First-principles data

LDA run on Ni2GeSi [P21/m], (001) surface, 5.8 Å film (remark: doubtful) finished: average DOS within approximately ±0.2 eV of the Fermi level = 0.551 states/eV per atom
PBE run on rock-salt lanthanum phosphide [No. 225] (remark: doubtful) finished: average DOS within approximately ±0.2 eV of the Fermi level = 0.118 states/eV per atom
r2SCAN run on tetragonal TiNiSi4(101) slab [No. 123], 12.6 Å slab finished: average DOS within approximately ±0.2 eV of the Fermi level = 0.444 states/eV per atom
r2SCAN run on LaCo2Ge [R-3m], (11-20) surface, 4.0 Å film finished: average DOS within approximately ±0.2 eV of the Fermi level = 0.932 states/eV per atom
PW91 run on FeB-type hafnium monosilicide(001) slab, 7.8 Å slab finished: average DOS within approximately ±0.2 eV of the Fermi level = 0.783 states/eV per atom
PBEsol run on hexagonal IrCu [No. 187] finished: average DOS within approximately ±0.2 eV of the Fermi level = 1.184 states/eV per atom, average Fermi velocity = 3.001 10⁵ m/s
LDA run on 1T-titanium diselenide finished: average DOS within approximately ±0.2 eV of the Fermi level = 0.331 states/eV per atom, average Fermi velocity = 4.276 10⁵ m/s
WC run on monoclinic ordered ZrSSe0.5Te0.5 [No. 6], isolated sheet, 2 layers thick (remark: doubtful) finished: average DOS within approximately ±0.2 eV of the Fermi level = 0.140 states/eV per atom
PBEsol run on nickel monosilicide, (001) surface slab, thickness: approx. 11 Å finished: average DOS within approximately ±0.2 eV of the Fermi level = 0.376 states/eV per atom
PBEsol run on ZrTaC2 [P4/mmm] finished: average DOS within approximately ±0.2 eV of the Fermi level = 0.285 states/eV per atom, average Fermi velocity = 7.440 10⁵ m/s
r2SCAN run on orthorhombic BaFe2S3(110) slab [No. 63], 13.5 Å slab (remark: doubtful) finished: average DOS within approximately ±0.2 eV of the Fermi level = 0.476 states/eV per atom
r2SCAN run on orthorhombic MoFe2B4(001) slab [No. 71], 18.8 Å slab finished: average DOS within approximately ±0.2 eV of the Fermi level = 0.381 states/eV per atom, spin polarization near EF = -43.40 %, maximum atom-resolved spin moment = 2.115 μB
LDA run on CoNi2Si6 [P-3m1] finished: average DOS within approximately ±0.2 eV of the Fermi level = 0.187 states/eV per atom
RPBE run on tetragonal CoNiAl2(110) slab [No. 123], 8.0 Å slab finished: average DOS within approximately ±0.2 eV of the Fermi level = 0.631 states/eV per atom
PBE+D3(BJ) run on TaS2 [R-3m], sheet, 2 layers finished: average DOS within approximately ±0.2 eV of the Fermi level = 0.486 states/eV per atom
r2SCAN run on trigonal titanium aluminide(10-10) slab [No. 164], 10.2 Å slab finished: average DOS within approximately ±0.2 eV of the Fermi level = 0.909 states/eV per atom
LDA run on C54 titanium disilicide(010) slab [No. 70], 6.1 Å slab finished: average DOS within approximately ±0.2 eV of the Fermi level = 0.621 states/eV per atom
PBEsol run on TaNi3 [Pmmn], (100) surface, 4.2 Å film (remark: doubtful) finished: average DOS within approximately ±0.2 eV of the Fermi level = 0.758 states/eV per atom
LDA run on beta-MoB2 [R-3m], (11-20) surface, 9.0 Å film finished: average DOS within approximately ±0.2 eV of the Fermi level = 0.430 states/eV per atom
PBEsol run on ThCr2Si2-type SrCo2P2(101) slab, 3.5 Å slab (remark: doubtful) finished: average DOS within approximately ±0.2 eV of the Fermi level = 0.709 states/eV per atom, spin polarization near EF = -43.92 %
PBE run on LiFeAs [P4/nmm], (100) surface, 3.8 Å film finished: average DOS within approximately ±0.2 eV of the Fermi level = 0.595 states/eV per atom, spin polarization near EF = 22.75 %, maximum atom-resolved spin moment = 2.179 μB
PBE run on rhombohedral AlNbN2(11-20) slab [No. 166], 5.7 Å slab finished: average DOS within approximately ±0.2 eV of the Fermi level = 0.442 states/eV per atom
PBEsol run on B19 WIr(100) slab [No. 51], 6.7 Å slab finished: average DOS within approximately ±0.2 eV of the Fermi level = 0.938 states/eV per atom
WC run on K [Im-3m] finished: average DOS within approximately ±0.2 eV of the Fermi level = 0.731 states/eV per atom, average Fermi velocity = 8.452 10⁵ m/s
PBE+D3(BJ) run on 1T-PtSSe, isolated sheet, 4 layers thick (remark: doubtful) finished: average DOS within approximately ±0.2 eV of the Fermi level = 0.159 states/eV per atom
LDA (VWN) run on titanium hydride, (101) surface slab, approximately 8 Å thick, with Cl on the outermost H sites finished: average DOS within approximately ±0.2 eV of the Fermi level = 0.413 states/eV per atom
LDA run on rhombohedral ScSbSeTe2 [No. 160], isolated sheet, 3 layers thick finished: average DOS within approximately ±0.2 eV of the Fermi level = 0.204 states/eV per atom
PBEsol run on monoclinic TaW2Mo2(100) slab [No. 12], 19.4 Å slab finished: average DOS within approximately ±0.2 eV of the Fermi level = 0.613 states/eV per atom
PBE run on monoclinic FeMoSi2 [No. 4] finished: average DOS within approximately ±0.2 eV of the Fermi level = 0.758 states/eV per atom, spin polarization near EF = 0.58 %, maximum atom-resolved spin moment = 0.657 μB
RPBE run on orthorhombic TaMo2(100) slab [No. 69], 4.8 Å slab finished: average DOS within approximately ±0.2 eV of the Fermi level = 1.509 states/eV per atom
PBEsol run on alpha-Ti [P63/mmc], (0001) surface, 9.2 Å film finished: average DOS within approximately ±0.2 eV of the Fermi level = 1.666 states/eV per atom
PBEsol run on WCr2P3 [P-6m2], (11-20) surface, 4.7 Å film (remark: doubtful) finished: average DOS within approximately ±0.2 eV of the Fermi level = 0.548 states/eV per atom